Compound	Case	Method	Remark	E − E_Pca2_1 [meV per formula unit]
P21/c Hf0.5Zr0.5O2 with 12.5% of the cations replaced by Dy, charge-balanced by O vacancies at 3.12% site concentration	zero external stress, random alloy modelled by one Hf14Zr14Dy4O62 SQS	r²SCAN+rVV10	not checked against measurements	-13.2
antipolar Pbca HfO2 co-doped with 6.25% Y and 3.12% Si on the cation sublattice and charge-compensated by 1.56% vacancies on the O sublattice	zero external stress, random alloy modelled by one Hf29Y2SiO63 SQS	HSE06 on r²SCAN+rVV10 geometries	not checked against measurements	-2.8
antipolar orthorhombic (Pbca) HfO2 with Sr on 6.25% of the cation sites and compensating vacancies on 3.12% of the O sites	stress-free, one quasi-random Hf30Sr2O62 cell	DFT (r2SCAN)	not checked against measurements	-23.8
tetragonal (P42/nmc) ZrO2 with Sn on 6.25% of the cation sites	stress-free, one quasi-random Zr30Sn2O64 cell	DFT (LDA)	the same calculation in r2SCAN+rVV10 missed its lab check	9.5
ZrO2 in the tetragonal P42/nmc structure with Pb replacing 3.12% of the cations, charge-balanced by vacancies on 1.56% of the O sites	zero external stress, random alloy modelled by one Zr31PbO63 SQS	DFT-PBEsol	the same calculation in r2SCAN+rVV10 missed its lab check	25.0
tetragonal (P42/nmc) Hf0.5Zr0.5O2 with W on 6.25% of the cation sites and compensating vacancies on 3.12% of the cation sites	stress-free, one quasi-random Zr15Hf14W2O64 cell	DFT (LDA)	the same calculation in r2SCAN+rVV10 missed its lab check; the tetragonal cell is distorted, and is tetragonal only on average	16.7
t-phase (P42/nmc) HfO2 containing 6.25 at.% Al on a cation basis and compensating V_O on 1.56% of the O sites, with Al successively filling adjacent cation planes parallel to (001) of the polar phase	Hf30Al2O63 periodic cell, no epitaxial constraint, relaxed lattice	DFT-PBEsol	the same calculation in r2SCAN+rVV10 missed its lab check; the tetragonal cell is distorted, and is tetragonal only on average	18.8
Zr-doped orthorhombic Pbcn HfO2 with 25% of cation sites doped	zero external stress, random alloy modelled by one Hf24Zr8O64 SQS	DFT (LDA)	not checked against measurements	134.0
(Y, Nb) co-doped monoclinic ZrO2 (P21/c) with 3.12% Y and 3.12% Nb on the cation sites	zero external stress, random alloy modelled by one Zr30YNbO64 SQS	HSE06 on r²SCAN+rVV10 geometries	not checked against measurements	-58.1
25 cat.% Zr-doped HfO2 in the antipolar o-phase (Pbca) with the dopant atoms progressively filling adjoining cation layers perpendicular to the b direction of the ferroelectric cell	Hf24Zr8O64 periodic cell, no epitaxial constraint, relaxed lattice	DFT-PBEsol	not checked against measurements	-15.3
antipolar orthorhombic (Pbca) Hf0.5Zr0.5O2 doped with 18.8 cat.% Bi, charge-compensated by oxygen vacancies on 4.69% of the O sites	zero external stress, random alloy modelled by one Hf13Zr13Bi6O61 SQS	DFT (LDA)	not checked against measurements	5.7
(Lu, Ta) co-doped monoclinic Hf0.5Zr0.5O2 (P21/c) with 6.25% Lu and 6.25% Ta on the cation sites	zero external stress, random alloy modelled by one Hf14Zr14Lu2Ta2O64 SQS	DFT (r2SCAN)	not checked against measurements	-52.1
(Al, Nb) co-doped monoclinic ZrO2 (P21/c) with 12.5% Al and 12.5% Nb on the cation sites	zero external stress, random alloy modelled by one Zr24Al4Nb4O64 SQS	DFT-PBEsol	not checked against measurements	-56.0
monoclinic (P21/c) ZrO2 with Ni on 6.25% of the cation sites and compensating vacancies on 3.12% of the O sites	stress-free, one quasi-random Zr30Ni2O62 cell	HSE06 on r²SCAN+rVV10 geometries	not checked against measurements	-66.6
P21/c ZrO2 with 3.12% of the cations replaced by Ce	zero external stress, random alloy modelled by one Zr31CeO64 SQS	HSE06 on r²SCAN+rVV10 geometries	not checked against measurements	-55.7
P21/c HfO2 with 12.5% of the cations replaced by B, charge-balanced by O vacancies at 3.12% site concentration	zero external stress, random alloy modelled by one Hf28B4O62 SQS	DFT-PBEsol	not checked against measurements	-72.1
monoclinic (P21/c) HfO2 with Y on 12.5% of the cation sites, Si on 6.25% of the cation sites and compensating vacancies on 3.12% of the O sites	stress-free, one quasi-random Hf26Y4Si2O62 cell	DFT-PBEsol	not checked against measurements; the polar phase is strongly distorted	-27.5
antipolar orthorhombic (Pbca) Hf0.5Zr0.5O2 with In on 12.5% of the cation sites and Ta on 12.5% of the cation sites	stress-free, one quasi-random Hf12Zr12In4Ta4O64 cell	HSE06 on r²SCAN+rVV10 geometries	not checked against measurements	-7.4
antipolar orthorhombic HfO2 (space group Pbca) in which scandium substitutes for 6.25% of the cations and fluorine for 3.12% of the anions	zero external stress, random alloy modelled by one Hf30Sc2O62F2 SQS	DFT (LDA)	not checked against measurements	-17.2
antipolar o-HfO2 (Pbca) with 12.5% of cation sites occupied by La and 6.25% by Mo	zero external stress, random alloy modelled by one Hf26La4Mo2O64 SQS	r²SCAN+rVV10	not checked against measurements	0.4
monoclinic (P21/c) HfO2 with Ce on 12.5% of the cation sites, with the dopants clustered on neighbouring sites	stress-free, Hf28Ce4O64 cell	DFT (r2SCAN)	not checked against measurements	-31.9
non-polar orthorhombic (Pbcn) Hf0.75Zr0.25O2 with uncompensated vacancies on 3.12% of the O sites	zero external stress, random alloy modelled by one Hf24Zr8O62 SQS	DFT (r2SCAN)	not checked against measurements	65.4
Hf0.5Zr0.5O2 in the tetragonal P42/nmc structure with Nd replacing 12.5% of the cations, charge-balanced by vacancies on 3.12% of the O sites	zero external stress, random alloy modelled by one Hf14Zr14Nd4O62 SQS	HSE06 on r²SCAN+rVV10 geometries	the same calculation in r2SCAN+rVV10 missed its lab check	-14.1
antipolar orthorhombic (Pbca) HfO2 with Ca on 3.12% of the cation sites, compensating vacancies on 1.56% of the O sites and uncompensated vacancies on 1.56% of the O sites	stress-free, one quasi-random Hf31CaO62 cell	DFT-PBEsol	not checked against measurements	-13.6
antipolar Pbca ZrO2 co-doped with 3.12% La and 3.12% Al on the cation sublattice and charge-compensated by 1.56% vacancies on the O sublattice	zero external stress, random alloy modelled by one Zr30LaAlO63 SQS	DFT-PBEsol	not checked against measurements	-14.8
antipolar orthorhombic (Pbca) HfO2 doped with 12.5 cat.% Ti	zero external stress, random alloy modelled by one Hf28Ti4O64 SQS	r²SCAN+rVV10	not checked against measurements	-15.2
antipolar orthorhombic (Pbca) Hf0.5Zr0.5O2 with V on 12.5% of the cation sites and N on 6.25% of the anion sites	stress-free, one quasi-random Hf14Zr14V4O60N4 cell	HSE06 on r²SCAN+rVV10 geometries	not checked against measurements	44.4
antipolar orthorhombic (Pbca) Hf0.5Zr0.5O2 with Sc on 6.25% of the cation sites and compensating vacancies on 1.56% of the O sites	stress-free, one quasi-random Hf15Zr15Sc2O63 cell	HSE06 on r²SCAN+rVV10 geometries	not checked against measurements	-7.7
P21/c ZrO2 co-doped with 6.25% La and 6.25% Y on the cation sublattice, charge-compensated by vacancies on 3.12% of O sites	zero external stress, random alloy modelled by one Zr28La2Y2O62 SQS	HSE06 on r²SCAN+rVV10 geometries	not checked against measurements; the polar phase is strongly distorted	-26.7
non-polar orthorhombic HfO2 (space group Pbcn) doped with 3.12 cat.% Mg and charge-balanced by oxygen vacancies on 1.56% of oxygen sites	zero external stress, random alloy modelled by one Hf31MgO63 SQS	DFT (LDA)	not checked against measurements	131.8
antipolar orthorhombic (Pbca) Hf0.5Zr0.5O2 doped with 18.8 cat.% Y, charge-compensated by oxygen vacancies on 4.69% of the O sites	zero external stress, random alloy modelled by one Hf13Zr13Y6O61 SQS	r²SCAN+rVV10	not checked against measurements; the polar phase is strongly distorted; a more distorted form of the stress-free polar phase is lower; the antipolar phase is strongly distorted; a more distorted form of the stress-free antipolar phase is lower	-24.3
AFE Pbca HfO2 containing substitutional N (9.38% of anion sites) and compensating O vacancies (4.69% of O sites)	Hf32O55N6 periodic cell, no epitaxial constraint, relaxed lattice	r²SCAN+rVV10	not checked against measurements	-13.0